{"formula": "MgRaAsH", "sg": "P3m1", "xc": "DFT (r2SCAN)", "volume [Å³/atom]": 24}
{"formula": "Ni₅Co₇", "sg": "Pmm2", "case": "uniaxial strain ∥ [001]: +1%", "xc": "MACE-MPA-0 (machine-learned potential)", "energy relative to the unstrained cell [meV/atom]": 0.689, "uniaxial stress, positive in tension [GPa]": 2.041}